Calculated properties

At the r²SCAN level, monoclinic BaHo4O17Si5 (P21/m) shows an O 2p PDOS per atom integrated over occupied states of 5.1 and a centre of gravity of the occupied O 2p states with respect to the top of the valence band of -2.24 eV.
At the r²SCAN level, MgNb2Ir3Sb3 (Cc) shows a Nb 4d PDOS per atom integrated over occupied states of 4.1, a centre of gravity of the occupied Nb 4d states with respect to the top of the valence band of -2.58 eV, an Ir 5d PDOS per atom integrated over occupied states of 8.2, a centre of gravity of the occupied Ir 5d states with respect to the top of the valence band of -3.14 eV, a Sb 5s PDOS per atom integrated over occupied states of 1.6 and a centre of gravity of the occupied Sb 5s states with respect to the top of the valence band of -10.21 eV.
At the r²SCAN level, hexagonal BBaBe2F3O3 (P63) shows a F 2p PDOS per atom integrated over occupied states of 5.7 and a centre of gravity of the occupied F 2p states with respect to the top of the valence band of -1.61 eV.
According to r²SCAN, Sr2RhIr2 (Immm) has a Rh 4d PDOS per atom integrated over occupied states of 8.5, a Rh 4d-band center vs. EF (occupied states) of -2.14 eV, an Ir 5d PDOS per atom integrated over occupied states of 8.2 and an Ir 5d-band center vs. EF (occupied states) of -2.84 eV.
At the r2SCAN+rVV10 level, monoclinic BaBr6Cs5 (C2/m) shows a Cs 5p PDOS per atom integrated over occupied states of 6.0, a Cs 5p-band center vs. EF (occupied states) of -11.51 eV, a Ba 5p PDOS per atom integrated over occupied states of 5.7, a Ba 5p-band center vs. EF (occupied states) of -16.00 eV, a Br 4p PDOS per atom integrated over occupied states of 5.8 and a Br 4p-band center vs. EF (occupied states) of -5.80 eV.
According to r²SCAN, hexagonal Cu2LaSi (P63/mmc) has a La 5d PDOS per atom integrated over occupied states of 2.3, a La 5d-band center vs. EF (occupied states) of -2.15 eV, a La 4f PDOS per atom integrated over occupied states of 0.2, a La 4f-band center vs. EF (occupied states) of -2.02 eV, a Cu 3d PDOS per atom integrated over occupied states of 9.7 and a Cu 3d-band center vs. EF (occupied states) of -3.62 eV.
At the r²SCAN level, orthorhombic Al9Ir3Y2 (Cmcm) shows an Y 4d PDOS per atom integrated over occupied states of 2.4, an Y 4d-band center vs. EF (occupied states) of -2.39 eV, an Ir 5d PDOS per atom integrated over occupied states of 8.2, an Ir 5d-band center vs. EF (occupied states) of -3.22 eV, an Al 3p PDOS per atom integrated over occupied states of 2.1 and an Al 3p-band center vs. EF (occupied states) of -3.60 eV.
At the r²SCAN level, LaNiRhIn (Pmma) shows a Rh 4d PDOS per atom integrated over occupied states of 8.4, a Rh 4d-band center vs. EF (occupied states) of -2.36 eV, an In 5s PDOS per atom integrated over occupied states of 1.2, an In 5s-band center vs. EF (occupied states) of -5.84 eV, an In 5p PDOS per atom integrated over occupied states of 2.1 and an In 5p-band center vs. EF (occupied states) of -2.36 eV.
According to r²SCAN, monoclinic La3Pt8Sn3 (C2/m) has a Sn 5s PDOS per atom integrated over occupied states of 1.4, a Sn 5s-band center vs. EF (occupied states) of -8.20 eV, a Sn 5p PDOS per atom integrated over occupied states of 2.7 and a Sn 5p-band center vs. EF (occupied states) of -3.82 eV.
At the r²SCAN level, monoclinic Au6PdSc (C2/m) shows a Sc 3d PDOS per atom integrated over occupied states of 1.8, a Sc 3d-band center vs. EF (occupied states) of -3.11 eV, a Pd 4d PDOS per atom integrated over occupied states of 9.5, a Pd 4d-band center vs. EF (occupied states) of -2.12 eV, an Au 5d PDOS per atom integrated over occupied states of 9.7 and an Au 5d-band center vs. EF (occupied states) of -4.57 eV.
According to r²SCAN, Hf3FeAl3Ge2 (P-62m) has a Hf 5d PDOS per atom integrated over occupied states of 3.2, a Hf 5d-band center vs. EF (occupied states) of -2.92 eV, a Fe 3d PDOS per atom integrated over occupied states of 7.0, a Fe 3d-band center vs. EF (occupied states) of -2.01 eV, an Al 3p PDOS per atom integrated over occupied states of 2.2 and an Al 3p-band center vs. EF (occupied states) of -4.32 eV.
According to r2SCAN+rVV10, monoclinic AsBaGa (C2/m) has a Ba 5p PDOS per atom integrated over occupied states of 6.0, a Ba 5p-band center vs. EF (occupied states) of -14.12 eV, a Ga 4s PDOS per atom integrated over occupied states of 1.2, a Ga 4s-band center vs. EF (occupied states) of -6.99 eV, a Ga 4p PDOS per atom integrated over occupied states of 2.3 and an As 4s PDOS per atom integrated over occupied states of 1.6.
According to r2SCAN+rVV10, RbTlSnTe2 (C2/m) has a Rb 4p PDOS per atom integrated over occupied states of 6.0, a centre of gravity of the occupied Rb 4p states with respect to the top of the valence band of -11.83 eV, a Tl 6s PDOS per atom integrated over occupied states of 1.9, a centre of gravity of the occupied Tl 6s states with respect to the top of the valence band of -5.09 eV, a Tl 6p PDOS per atom integrated over occupied states of 1.2 and a Sn 5s PDOS per atom integrated over occupied states of 1.7.
According to r²SCAN, α-LiAlH4 (P21/c) has an Al 3p PDOS per atom integrated over occupied states of 1.7, a centre of gravity of the occupied Al 3p states with respect to the top of the valence band of -1.67 eV, a H 1s PDOS per atom integrated over occupied states of 1.3 and a centre of gravity of the occupied H 1s states with respect to the top of the valence band of -1.97 eV.
At the r²SCAN level, cubic AlW (Fd-3m) shows a W 5d PDOS per atom integrated over occupied states of 5.2, a W 5d-band center vs. EF (occupied states) of -2.55 eV, an Al 3p PDOS per atom integrated over occupied states of 2.2 and an Al 3p-band center vs. EF (occupied states) of -4.25 eV.
At the r²SCAN level, orthorhombic CuHfS2SeTl (Cmcm) shows a Se 4p PDOS per atom integrated over occupied states of 4.7, a centre of gravity of the occupied Se 4p states with respect to the top of the valence band of -3.48 eV, a S 3p PDOS per atom integrated over occupied states of 4.7 and a centre of gravity of the occupied S 3p states with respect to the top of the valence band of -3.58 eV.
According to r2SCAN+rVV10, orthorhombic MnTaTe2 (Cmce) has a Mn 3d PDOS per atom integrated over occupied states of 5.7, a Mn 3d-band center vs. EF (occupied states) of -2.81 eV, a Ta 5d PDOS per atom integrated over occupied states of 4.2, a Ta 5d-band center vs. EF (occupied states) of -2.64 eV, a Te 5s PDOS per atom integrated over occupied states of 1.8 and a Te 5s-band center vs. EF (occupied states) of -11.98 eV.
At the r2SCAN+rVV10 level, triclinic C6H12O14P2Zn (P-1) shows a P 3p PDOS per atom integrated over occupied states of 1.1, a centre of gravity of the occupied P 3p states with respect to the top of the valence band of -5.77 eV, an O 2p PDOS per atom integrated over occupied states of 4.9 and a centre of gravity of the occupied O 2p states with respect to the top of the valence band of -3.83 eV.
At the r²SCAN level, orthorhombic OsPa2Si2 (Immm) shows a Pa 6d PDOS per atom integrated over occupied states of 3.2, a Pa 6d-band center vs. EF (occupied states) of -2.95 eV, a Pa 5f PDOS per atom integrated over occupied states of 1.6, a Pa 5f-band center vs. EF (occupied states) of -1.29 eV, an Os 5d PDOS per atom integrated over occupied states of 6.9 and an Os 5d-band center vs. EF (occupied states) of -2.96 eV.
At the r²SCAN level, monoclinic In5La4Rh2 (P2/m) shows a La 5d PDOS per atom integrated over occupied states of 2.1, a La 5d-band center vs. EF (occupied states) of -2.15 eV, a La 4f PDOS per atom integrated over occupied states of 0.2, a La 4f-band center vs. EF (occupied states) of -1.58 eV, a Rh 4d PDOS per atom integrated over occupied states of 8.4 and a Rh 4d-band center vs. EF (occupied states) of -2.39 eV.
According to r²SCAN, triclinic Lu4O12Zr3 (P1) has a Lu 5d PDOS per atom integrated over occupied states of 1.2, a centre of gravity of the occupied Lu 5d states with respect to the top of the valence band of -2.68 eV, a Lu 4f PDOS per atom integrated over occupied states of 14, a centre of gravity of the occupied Lu 4f states with respect to the top of the valence band of -1.49 eV, a Zr 4d PDOS per atom integrated over occupied states of 1.7 and a centre of gravity of the occupied Zr 4d states with respect to the top of the valence band of -3.13 eV.
At the r²SCAN level, monoclinic Cr2K2O7 (C2/c) shows a K 3p PDOS per atom integrated over occupied states of 6.0, a centre of gravity of the occupied K 3p states with respect to the top of the valence band of -10.57 eV, a Cr 3d PDOS per atom integrated over occupied states of 3.9, a centre of gravity of the occupied Cr 3d states with respect to the top of the valence band of -3.38 eV, an O 2p PDOS per atom integrated over occupied states of 4.7 and a centre of gravity of the occupied O 2p states with respect to the top of the valence band of -1.86 eV.
According to r²SCAN, tetragonal Pt4Rh5 (I4/mmm) has a Rh 4d PDOS per atom integrated over occupied states of 8.2, a Rh 4d-band center vs. EF (occupied states) of -2.95 eV, a Pt 5d PDOS per atom integrated over occupied states of 8.8 and a Pt 5d-band center vs. EF (occupied states) of -3.88 eV.
According to r²SCAN, tetragonal Ba2NbO6Tb (I4/m) has a Ba 5p PDOS per atom integrated over occupied states of 5.9, a centre of gravity of the occupied Ba 5p states with respect to the top of the valence band of -10.61 eV, a Tb 5d PDOS per atom integrated over occupied states of 1.4, a centre of gravity of the occupied Tb 5d states with respect to the top of the valence band of -2.28 eV, a Nb 4d PDOS per atom integrated over occupied states of 2.6 and a centre of gravity of the occupied Nb 4d states with respect to the top of the valence band of -3.09 eV.
According to r²SCAN, monoclinic FO3SeY (P21/m) has an Y 4d PDOS per atom integrated over occupied states of 1.1, a centre of gravity of the occupied Y 4d states with respect to the top of the valence band of -3.54 eV, a Se 4p PDOS per atom integrated over occupied states of 2.1, a centre of gravity of the occupied Se 4p states with respect to the top of the valence band of -4.74 eV, an O 2p PDOS per atom integrated over occupied states of 4.9 and a centre of gravity of the occupied O 2p states with respect to the top of the valence band of -2.56 eV.
At the r2SCAN+rVV10 level, monoclinic C12H8MnN4S2 (C2/c) shows a Mn 3d PDOS per atom integrated over occupied states of 5.2, a centre of gravity of the occupied Mn 3d states with respect to the top of the valence band of -2.17 eV, a C 2p PDOS per atom integrated over occupied states of 2.5, a centre of gravity of the occupied C 2p states with respect to the top of the valence band of -5.72 eV, a N 2p PDOS per atom integrated over occupied states of 3.6 and a centre of gravity of the occupied N 2p states with respect to the top of the valence band of -4.93 eV.
At the r²SCAN level, Nb9O21(PO4) (C2) shows a Nb 4d PDOS per atom integrated over occupied states of 2.5, a centre of gravity of the occupied Nb 4d states with respect to the top of the valence band of -3.73 eV, a P 3p PDOS per atom integrated over occupied states of 1.0, a centre of gravity of the occupied P 3p states with respect to the top of the valence band of -5.31 eV, an O 2p PDOS per atom integrated over occupied states of 4.8 and a centre of gravity of the occupied O 2p states with respect to the top of the valence band of -2.49 eV.
According to r2SCAN+rVV10, Ba2CaAu3Bi4 (P-4m2) has a Ba 5p PDOS per atom integrated over occupied states of 6.0, a Ba 5p-band center vs. EF (occupied states) of -14.38 eV, an Au 5d PDOS per atom integrated over occupied states of 9.8, an Au 5d-band center vs. EF (occupied states) of -4.71 eV, a Bi 6s PDOS per atom integrated over occupied states of 1.9 and a Bi 6s-band center vs. EF (occupied states) of -11.18 eV.
According to r²SCAN, Ti6ZnAl2 (C2/m) has a Ti 3d PDOS per atom integrated over occupied states of 3.0, a Ti 3d-band center vs. EF (occupied states) of -1.32 eV, a Zn 3d PDOS per atom integrated over occupied states of 9.9, a Zn 3d-band center vs. EF (occupied states) of -7.34 eV, an Al 3p PDOS per atom integrated over occupied states of 2.6 and an Al 3p-band center vs. EF (occupied states) of -2.63 eV.
At the r2SCAN+rVV10 level, K2Cd3SnP4 (Cm) shows a K 3p PDOS per atom integrated over occupied states of 6.0, a K 3p-band center vs. EF (occupied states) of -14.31 eV, a Cd 4d PDOS per atom integrated over occupied states of 10, a Cd 4d-band center vs. EF (occupied states) of -8.67 eV, a Sn 5s PDOS per atom integrated over occupied states of 1.3 and a Sn 5s-band center vs. EF (occupied states) of -8.36 eV.
At the r²SCAN level, trigonal Ge2InLaMg (P3m1) shows a La 5d PDOS per atom integrated over occupied states of 2.0, a centre of gravity of the occupied La 5d states with respect to the top of the valence band of -2.73 eV, a La 4f PDOS per atom integrated over occupied states of 0.2, a centre of gravity of the occupied La 4f states with respect to the top of the valence band of -1.52 eV, an In 5s PDOS per atom integrated over occupied states of 1.1 and a centre of gravity of the occupied In 5s states with respect to the top of the valence band of -6.46 eV.
At the r²SCAN level, Ba5P (P4/mmm) shows a Ba 5p PDOS per atom integrated over occupied states of 6.0, a Ba 5p-band center vs. EF (occupied states) of -14.59 eV, a P 3p PDOS per atom integrated over occupied states of 4.9 and a P 3p-band center vs. EF (occupied states) of -1.76 eV.